Simulation summary

InGaZnO4 with an amorphous structure, Zn atom (bonded to 4 O; to 5 O without the defect; 2.50 Å from the defect) at an O vacancy with one H 4.2 Å away (charge -1; as H on metal; the missing O was bonded to 2 In, 1 Ga and 1 Zn; the metals nearest to the vacant site are In at 1.6 Å, In at 2.0 Å, Zn at 2.2 Å, Ga at 3.3 Å and Ga at 3.4 Å)
functional: LAK on r2SCAN geometries
remark: such values missed their lab check; a learned potential made the glass; metals trap two of the electrons, and in HSE06 such forms are almost never as stable as charge +1
quadrupole coupling C_Q of ⁶⁷Zn: 36.3 MHz

short-circuited RuAl(110)/HfO2(001)/RuAl(110) capacitor with a ferroelectric Pca2_1 film, 8 cation planes thick, CsCl-type RuAl strained to fit the film, abrupt single-domain model, polarization counted from cubic fluorite, polarized from bottom to top, with one O moved from the film's outermost layer into the electrode at the top interface, one per 79 Å², neutral cell, planes counted from the interface that the polarization points away from
functional: r2SCAN+rVV10
remark: not checked against measurements
density of states at the Fermi level in cation plane 1: 0.066 per eV per cation
density of states at the Fermi level in cation plane 2: 0.0032 per eV per cation
density of states at the Fermi level in cation plane 3: 0.00023 per eV per cation
density of states at the Fermi level in cation plane 4: 1.9e-05 per eV per cation
density of states at the Fermi level in cation plane 5: 3.2e-05 per eV per cation
density of states at the Fermi level in cation plane 6: 0.00041 per eV per cation

fluorinated anatase TiO2(001), with 4.7 terminal F per nm², recoil ejection of Ti from the surface, Ti knocked outward at 0° to the surface normal, starting 1.67 Å below the highest atom, 5 Ti-O bonds to the substrate, 1.28 nm² supercell at 0 K
functional: DFT (r2SCAN)
remark: on a coarse k-mesh that may miss the band edges
computed band gap of the slab (before the kick): 2.87 eV

gaseous Y(NEtMe)2(OH), name: bis(ethylmethylamido)(hydroxo)yttrium
functional: binary-encounter-Bethe (BEB) theory on G0W0 levels//ωB97X-D3(BJ)
remark: not checked against measurements
peak total electron-impact ionization cross section: 31.1 Å²
electron energy at the peak of the ionization cross section: 73 eV

bare SrO-terminated tetragonal SrTiO3(001), etch step SF6(g) → 2 F (each on 2 Sr) + SF4 (on 1 Sr), where the SF4 is held only through its F, with no bond from its S to the surface (SF6 breaking its S-F bond), surface area of 1.21 nm² per cell
functional: rev-vdW-DF2//r2SCAN+rVV10
remark: not checked against measurements; a spin crossing wasn't calculated
activation barrier (from the adsorbed state): 0.11 eV
transition-state energy (relative to the separated reactants): -0.08 eV
reverse barrier: 1.19 eV
overall barrier (largest rise from any state to a later one): 0.11 eV

amorphous indium gallium zinc oxide with an atomic ratio of In:Ga:Zn = 2:3:1, O atom (bonded to 3 In and 1 Zn; 2.58 Å from the defect) at an O vacancy (charge +2; the missing O was bonded to 2 In, 1 Ga and 1 Zn; nearest metals In at 2.3 Å, In at 2.6 Å, Zn at 2.7 Å, Ga at 2.7 Å and In at 3.4 Å)
functional: HSE06 on r2SCAN geometries
remark: such values missed their lab check; a learned potential made the glass
quadrupole coupling C_Q of ¹⁷O: -1.90 MHz

gas-phase conversion of RhCl3 to Rh(CH3S)Cl2 via protonolysis by CH3SH with release of HCl
functional: CCSD(T)//ωB97X-D3(BJ)
remark: the same calculation in ωB97M-V missed its lab check on activation energies; a ground state's spin is unsure; its basis overbinds saddles with such heavy atoms, so the barrier is probably too low
activation enthalpy at 298 K (from separated reactants, triplet path): -62.5 kJ/mol

InP in F-43m, Sb on P's site at the In core of the 90° Shockley partial, Burgers vector 1/6⟨112⟩, line along ⟨110⟩, glide plane (111), core structure: glide set, with the double-period reconstruction, one defect per 16.7 Å of line
functional: HSE06 on r2SCAN geometries
remark: the same calculation in r2SCAN missed its lab check in Si; the core shifts or is rebuilt, so it depends on the defects' spacing; includes the potential of a charged line, which depends on the cell
binding energy to the dislocation (positive if they attract, Fermi level 0.82 eV above the valence band): 0.74 eV
binding energy to the dislocation (positive if they attract, Fermi level 1.35 eV above the valence band): 0.56 eV

reaction IrCp(CO)2* + O* → IrCp(CO)* + CO2* on Ir(111) precovered with 7.4 O per nm², in-plane cell area 1.61 nm²
functional: RPBE//rev-vdW-DF2
remark: the barrier may be far too high, as the path may not begin at the reactant's lowest pose
activation barrier from the separately adsorbed reactants: 1.18 eV

gaseous Sb(SiMe3), name: (trimethylsilyl)antimony
functional: binary-encounter-Bethe (BEB) theory on G0W0 levels//ωB97X-D3(BJ)
remark: this method missed its lab check
peak total electron-impact ionization cross section: 18.8 Å²

RuAl(110) with 1.0 Cl per nm² on the terrace, etch step *Ru + *Cl → RuCl(g) (the Ru is an adatom, and takes Cl from the terrace), surface area of 1.00 nm² per cell
functional: rev-vdW-DF2//r2SCAN+rVV10
remark: not checked against measurements; its electronic state is in doubt; r2SCAN+rVV10's magnetism here may be an artefact
activation barrier: 0.29 eV
reverse barrier (from the adsorbed products): 0.59 eV

interstitial H near the interface of HfO2 on GaN(0001), 4.6 Å into the amorphous HfO2 from interface 2, the N face, (000-1), of GaN against HfO2, bonded to 1 O at charge +1, bonded to 3 Hf at charge -1
functional: TASK
remark: one site in one model; the same calculation in HSE06 missed its lab check
transition level above valence band of GaN (+1/-1): 2.43 eV

the reaction Ti(C6H6)2* → Ti(C6H6)* + C6H6* on Si-terminated C54-TiSi2(111) precovered with 8.8 Si per nm², 1.82 nm² cell
functional: harmonic transition-state theory on rev-vdW-DF2
remark: this method missed its lab check on clean surfaces' barriers; the search may have missed a lower arrangement of the layer; DFT didn't follow the whole path; may be too fast, as any rise to the separated fragments isn't counted
log10 of the forward rate constant in s⁻¹ (200 °C): 5.0
log10 of the forward rate constant in s⁻¹ (300 °C): 6.8
log10 of the forward rate constant in s⁻¹ (400 °C): 8.0
log10 of the reaction probability per collision from the gas (300 °C): 0.0

hydroxylated α-Al2O3(0001), with 15.3 bridging OH per nm², reaction O-Ti(OiPr)3* + H2O → O-Ti(OH)(OiPr)2* + iPrOH (co-reactant's ligand exchange; following O-H* + Ti(OiPr)4 → O-Ti(OiPr)3* + iPrOH; the grafted Ti is bonded to one O and two OH of the surface), 1.37 nm² cell
functional: transition-state theory on r2SCAN+rVV10
remark: this method missed its lab check on barriers
log10 of the rate of crossing the barrier in s⁻¹ (from the gas at 1 Torr, per free site, 100 °C): -2.0
log10 of the rate of crossing the barrier in s⁻¹ (from the gas at 1 Torr, per free site, 200 °C): -1.2
log10 of the rate of crossing the barrier in s⁻¹ (from the gas at 1 Torr, per free site, 300 °C): -0.7
log10 of the rate of crossing the barrier in s⁻¹ (from the gas at 1 Torr, per free site, 400 °C): -0.4
log10 of the rate constant of crossing the barrier in s⁻¹ (from the adsorbed state, 100 °C): -1.4
log10 of the rate constant of crossing the barrier in s⁻¹ (from the adsorbed state, 200 °C): 1.5

formation of RuH(CH3)Cl2(CO)2 from RuCl2(CO)2 and CH4 by gas-phase oxidative addition
functional: CCSD(T)//ωB97X-D3(BJ)
remark: the same calculation in ωB97M-V missed its lab check on activation energies; a lower saddle may exist; its basis overbinds saddles with such heavy atoms, so the barrier is probably too low
transition-state enthalpy at 298 K (relative to the separated reactants, singlet path, step 2 of 2): 107.8 kJ/mol

a single Pd adatom on diamond(111), with one H on each top C atom
functional: transition-state theory on rev-vdW-DF2 with r2SCAN+rVV10's prefactor
remark: the same calculation in r2SCAN+rVV10 missed its lab check on barriers; only a scale, as the barrier is under 3 kT
rate per path of hopping in the easiest direction (25 °C): 1.8e+11 s⁻¹
rate per path of hopping in the easiest direction (100 °C): 2.5e+11 s⁻¹
rate per path of hopping in the easiest direction (250 °C): 3.7e+11 s⁻¹
rate per path of hopping in the easiest direction (400 °C): 4.6e+11 s⁻¹